{"compound": "SrPdCu", "space_group": "#74", "system": "(121) slab", "method": "r²SCAN", "surface energy σ [J/m²]": 0.78}
{"compound": "Ca2Pd6Sb", "space_group": "#166", "system": "(10-11) slab", "method": "r²SCAN", "surface energy σ [J/m²]": 1.10}
{"compound": "ZrPdSi", "space_group": "#62", "system": "(210) slab", "method": "r²SCAN", "surface energy σ [J/m²]": 1.84}
{"compound": "TiMoIr6", "space_group": "#225", "system": "(211) slab", "method": "r²SCAN", "surface energy σ [J/m²]": 3.25}
{"compound": "Cu2CdGeTe2S2", "space_group": "#5", "system": "(101) slab", "method": "r2SCAN+rVV10", "surface energy σ [J/m²]": 0.54}
{"compound": "HfHS", "space_group": "#166", "system": "(0001) slab", "method": "r2SCAN+rVV10", "surface energy σ [J/m²]": 0.18}
{"compound": "VSbO4", "space_group": "I41md", "system": "(211) surface", "method": "r²SCAN", "surface energy σ [J/m²]": 0.98}
{"compound": "Lu2RhAl4Si2", "space_group": "#139", "system": "(112) slab", "method": "r²SCAN", "surface energy σ [J/m²]": 1.47}
{"compound": "half-Heusler MgPdSb", "space_group": "#216", "system": "(331) slab", "method": "r²SCAN", "surface energy σ [J/m²]": 0.96}
{"compound": "LiAl12", "space_group": "#139", "system": "(101) slab", "method": "r²SCAN", "surface energy σ [J/m²]": 0.79}
{"compound": "TiPdAu2", "space_group": "#59", "system": "(100) slab", "method": "r²SCAN", "surface energy σ [J/m²]": 1.40}
{"compound": "Ba2Ti5O9", "space_group": "P4/mmm", "system": "(001) surface", "method": "r²SCAN", "surface energy σ [J/m²]": 1.18}
{"compound": "GdPt5Sb", "space_group": "#148", "system": "(01-12) slab", "method": "r²SCAN", "surface energy σ [J/m²]": 1.44}
{"compound": "Nb2AuAl3", "space_group": "#194", "system": "(20-21) slab", "method": "r²SCAN", "surface energy σ [J/m²]": 1.97}
{"compound": "AgSbP2Te6", "space_group": "#148", "system": "(0001) slab", "method": "r2SCAN+rVV10", "surface energy σ [J/m²]": 0.15}
{"compound": "CNSOF5", "space_group": "#2", "system": "(010) slab", "method": "r2SCAN+rVV10", "surface energy σ [J/m²]": 0.14}
{"compound": "PrIO5", "space_group": "#15", "system": "(110) slab", "method": "r²SCAN", "remark": "may be polar", "surface energy σ [J/m²]": 0.88}
{"compound": "MgZnSe2", "space_group": "#122", "system": "(103) slab", "method": "r²SCAN", "surface energy σ [J/m²]": 0.59}
{"compound": "TaPd12In3", "space_group": "P4/mmm", "system": "(001) surface", "method": "r²SCAN", "surface energy σ [J/m²]": 1.36}
{"compound": "Sr16GeSi7O32", "space_group": "#1", "system": "(100) slab", "method": "r²SCAN", "surface energy σ [J/m²]": 0.98}
{"compound": "C6H12O", "space_group": "#7", "system": "(110) slab", "method": "r2SCAN+rVV10", "surface energy σ [J/m²]": 0.13}
{"compound": "SrGaP", "space_group": "#62", "system": "(101) slab", "method": "r²SCAN", "surface energy σ [J/m²]": 0.10}
{"compound": "ZnHf4N3", "space_group": "#194", "system": "(10-12) slab", "method": "r²SCAN", "surface energy σ [J/m²]": 2.13}
{"compound": "YRh3P2", "space_group": "C2/m", "system": "(11-3) surface", "method": "r²SCAN", "surface energy σ [J/m²]": 1.48}